Simulation summary

r2SCAN+rVV10 run on W (110), bare, reaction [C4H9S]* + Ta(NMe2)5 → NMe2* + [C4H9S]Ta(NMe2)4 (Ta(NMe2)5 = pentakis(dimethylamido)tantalum) at a full inhibitor layer of butanethiol (bound by BuSH → C4H9S* + ½ H2; 6.1 per nm²), less one molecule per cell,, 1.48 nm² supercell (remark: not checked against measurements; an inhibitor lifts off the surface, over an unknown barrier; from a constrained structure, not a true saddle; the reference layer relaxed to a lower form) finished: transition-state energy relative to the separated reactants = 7.95 eV, activation barrier from the adsorbed state = 8.62 eV
transition-state theory on rev-vdW-DF2//r2SCAN+rVV10 run on amorphous Ta2O5 with 4.7 OH per nm², carrying the product of Ru(PhEt)(Et-chd) → RuC8H12* + C8H10* (and then C8H10 leaves to the gas), H2 adsorbed, 1.27 nm² surface unit cell, gas-phase pressure of 10 Pa (remark: not checked against measurements; includes a rearrangement of the surface; one patch of a glass that a learned potential made; the precursor's own reaction is doubtful; the slab has a lower form) finished: log10 of the equilibrium site occupancy (fraction of sites) by the intact molecule at 250 °C, neglecting reactions = -9.4
ωB97M-V//r2SCAN+rVV10 run on a-HfO₂ with an OH site density of 6.7 sites/nm², reaction O-[C3H9Si]* + InCp → O-In* + [C3H9Si]C5H5 (InCp = (cyclopentadienyl)indium) at a full inhibitor layer of (dimethylamino)trimethylsilane (bound by SiMe3(NMe2) + H* → SiC3H9* + C2H7N; 2.5 per nm²), 1.19 nm² supercell (remark: not checked against measurements; a higher saddle may lie on the way; from a constrained structure, not a true saddle; one patch of a glass that a learned potential made) finished: transition-state energy relative to the separated reactants = 1.93 eV, activation barrier from the adsorbed state = 2.70 eV
transition-state theory on optB88-vdW//r2SCAN+rVV10 run on Mo (110), bare, reaction InCp → C5H4In* + H* (by C-H scission; InCp = (cyclopentadienyl)indium) at a full inhibitor layer of (dimethylamino)trimethylsilane (bound by SiMe3(NMe2) → SiC5H14N* + ½ H2; 2.0 per nm²), 1.54 nm² surface unit cell, gas-phase pressure of 10 Pa (remark: not checked against measurements; a higher saddle may lie on the way; from a constrained structure, not a true saddle; the inhibitors move aside, over an unknown barrier; the top may be a constrained point on the way into the layer; with estimated vibrations) finished: Arrhenius activation energy of the reaction from the adsorbed state at 250 °C = 0.55 eV, log10(k/s⁻¹) from the adsorbed state at 250 °C = 6.7, log10 of the reverse rate constant in s⁻¹ at 250 °C = -2.9, log10 of the reaction probability at 250 °C = -5.5
transition-state theory on rev-vdW-DF2//r2SCAN+rVV10 run on Cu (111), bare, reaction HfCl4 → HfCl3* + Cl* at a full inhibitor layer of isopropanol (bound by iPrOH → C3H7O* + ½ H2; 3.4 per nm²), 1.48 nm² surface unit cell, gas-phase pressure of 10 Pa (remark: not checked against measurements; from a constrained structure, not a true saddle; includes a rearrangement of the surface; the inhibitors move aside, over an unknown barrier; the top may be a constrained point on the way into the layer; with estimated vibrations) finished: log10(k/s⁻¹) from the adsorbed state at 250 °C = 9.3
optB88-vdW//r2SCAN+rVV10 run on amorphous SiO2 with 4.1 OH per nm², carrying the product of O-H* + Mo(MeCp)(CO)2(NO) → O-Mo(CO)2(NO)* + MeCpH, reaction Mo(CO)2(NO)* + H2 → MoH(CO)2(NO)* + H* (with that H on an atom that held the fragment), 1.45 nm² supercell (remark: not checked against measurements; one patch of a glass that a learned potential made; the slab has a lower form) finished: activation barrier from the adsorbed state = 1.04 eV, transition-state energy relative to the separated reactants = 0.78 eV, energy of the adsorbed products relative to the separated reactants = 0.64 eV
transition-state theory on r2SCAN+rVV10 run on bare TiN(100), reaction Mo(CO)6 → Mo(CO)5* + CO* at a full inhibitor layer of isopropanol (bound by iPrOH → C3H7O* + ½ H2; 5.0 per nm²), 1.78 nm² cell, gas at 10 Pa (remark: not checked against measurements; from a constrained structure, not a true saddle; its electronic state is in doubt; the inhibitors move aside, over an unknown barrier; with estimated vibrations) finished: log10 of the prefactor of the reaction from the adsorbed state in s⁻¹ at 250 °C = 10.6
RPBE//r2SCAN+rVV10 run on Ru (0001), bare, H2O adsorbed on a full inhibitor layer of N,N-dimethylaniline (bound by PhNMe2 → C8H10N* + ½ H2; 1.9 per nm²), 1.57 nm² supercell (remark: r2SCAN+rVV10 missed its lab check on layers' densities and losses) finished: molecular ΔE_ads (negative for binding) = 0.08 eV